compound & system & method & remark & bond dissociation energy at 0 K [eV] \\
\hline
gas-phase SnF4(NH3) fragmentation yielding SnF4 and NH3 & - & r²SCAN-D4//ωB97X-D3(BJ) & not checked against measurements & 1.23 \\
splitting of a free MoCl3Br2 molecule into neutral MoCl2Br2 and Cl fragments & - & r²SCAN-D4//ωB97X-D3(BJ) & not checked against measurements & 2.05 \\
the gas-phase dissociation PhNHMe → C6H6N (SMILES [NH]c1ccccc1) + CH3 & parent molecule: N-methylaniline & ωB97M-V//ωB97X-D3(BJ) & not checked against measurements & 3.11 \\
the gas-phase dissociation SiFCl → SiCl + F & - & CCSD(T)//ωB97X-D3(BJ) & not checked against measurements & 6.34 \\
the gas-phase dissociation TiF4(PMe3) → TiF4 + PMe3 & - & B2GP-PLYP-D3(BJ)//ωB97X-D3(BJ) & not checked against measurements & 0.75 \\
gas-phase dissociation InMe2(hfac) → InMe2 + hfac & hfac: hexafluoroacetylacetonato & B2GP-PLYP-D3(BJ)//ωB97X-D3(BJ) & not checked against measurements & 4.64 \\
splitting of a free RuOI molecule into neutral RuO and I fragments & - & CCSD(T)//ωB97X-D3(BJ) & not checked against measurements; some of this molecule's thresholds have a large triples correction; a ground state's spin is unsure & 2.51 \\
gas-phase dissociation Al(NEt2) → Al + NEt2 & - & PBE0-D3(BJ)//ωB97X-D3(BJ) & not checked against measurements & 3.55 \\
the gas-phase dissociation CH2CHO → HCO + CH2 & parent molecule: vinoxy radical & B2GP-PLYP-D3(BJ)//ωB97X-D3(BJ) & not checked against measurements & 4.13 \\
gas-phase dissociation InMe2(StBu) → InMe(StBu) + CH3 & - & r²SCAN-D4//ωB97X-D3(BJ) & not checked against measurements & 2.36 \\
gas-phase dissociation Ti(OEt)4 → Ti(OEt)3 + OEt & - & r²SCAN-D4//ωB97X-D3(BJ) & not checked against measurements; a structure keeps a stray imaginary mode & 4.06 \\
splitting of a free SF5Br molecule into neutral SF4Br and F fragments & - & r²SCAN-D4//ωB97X-D3(BJ) & not checked against measurements; a species has a lower, rearranged form & 4.09 \\
gas-phase dissociation Hf(MeCp)2Me(OMe) → Hf(MeCp)2Me + OCH3 & - & PBE0-D3(BJ)//ωB97X-D3(BJ) & not checked against measurements & 4.40 \\
gas-phase dissociation MgEt(NH2) → MgEt + NH2 & - & r²SCAN-D4//ωB97X-D3(BJ) & not checked against measurements & 3.32 \\
splitting of a free FeCl2(CO)3 molecule into neutral FeCl(CO)3 and Cl fragments & - & r²SCAN-D4//ωB97X-D3(BJ) & not checked against measurements; a ground state's spin is unsure & 1.97 \\
the gas-phase dissociation CHF2CF2 → CHF2CF + F & parent molecule: 1,1,2,2-tetrafluoroethyl radical & r²SCAN-D4//ωB97X-D3(BJ) & not checked against measurements & 5.15 \\
splitting of a free IrCl2 molecule into neutral IrCl and Cl fragments & - & CCSD(T)//ωB97X-D3(BJ) & not checked against measurements & 3.96 \\
gas-phase dissociation InMe2(SH) → InMe2 + SH & - & PBE0-D3(BJ)//ωB97X-D3(BJ) & not checked against measurements & 3.36 \\
the gas-phase dissociation CH2 → CH + H & - & ωB97M-V//ωB97X-D3(BJ) & not checked against measurements & 4.29 \\
gas-phase dissociation TeMe(SMe) → TeMe + SMe & - & ωB97M-V//ωB97X-D3(BJ) & not checked against measurements & 2.09 \\
gas-phase dissociation InCl3(PMe3) → InCl3 + PMe3 & - & r²SCAN-D4//ωB97X-D3(BJ) & not checked against measurements & 1.55 \\
splitting of a free AgCl(PH3) molecule into neutral Ag(PH3) and Cl fragments & - & r²SCAN-D4//ωB97X-D3(BJ) & not checked against measurements & 4.36 \\
gas-phase reaction Zn(allyl) → Zn + allyl & - & B2GP-PLYP-D3(BJ)//ωB97X-D3(BJ) & not checked against measurements & 0.09 \\
the gas-phase dissociation RhI3 → RhI2 + I & - & r²SCAN-D4//ωB97X-D3(BJ) & not checked against measurements; includes a large, rough spin-orbit shift; a ground state's spin is unsure & 1.69 \\
gas-phase dissociation SnCl2(OEt) → SnCl2 + OEt & - & ωB97M-V//ωB97X-D3(BJ) & not checked against measurements; a structure keeps a stray imaginary mode & 1.27 \\
the gas-phase dissociation Zn(OEt)2 → Zn(OEt) + OEt & - & B2GP-PLYP-D3(BJ)//ωB97X-D3(BJ) & not checked against measurements; a structure keeps a stray imaginary mode & 3.57 \\
splitting of a free GeBr4 molecule into neutral GeBr3 and Br fragments & - & PBE0-D3(BJ)//ωB97X-D3(BJ) & not checked against measurements & 3.02 \\
splitting of a free WS2 molecule into neutral WS and S fragments & - & CCSD(T)//ωB97X-D3(BJ) & not checked against measurements; a ground state's spin is unsure & 5.05 \\
the gas-phase dissociation Si(vinyl)3 → Si(vinyl)2 + C2H3 & - & B2GP-PLYP-D3(BJ)//ωB97X-D3(BJ) & not checked against measurements & 2.95 \\
the gas-phase dissociation IrO4 → IrO3 + O & - & ωB97M-V//ωB97X-D3(BJ) & not checked against measurements; unsure, as CCSD(T) disagrees; the double hybrid and the other functionals disagree & 1.97 \\
splitting of a free MnO(OH)2 molecule into neutral Mn(OH)2 and O fragments & - & CCSD(T)//ωB97X-D3(BJ) & not checked against measurements; some of this molecule's thresholds have a large triples correction; spin-contaminated & 3.07 \\
gas-phase dissociation ZnMe(NSi2H6) → Zn(NSi2H6) + CH3 & - & PBE0-D3(BJ)//ωB97X-D3(BJ) & not checked against measurements & 3.16 \\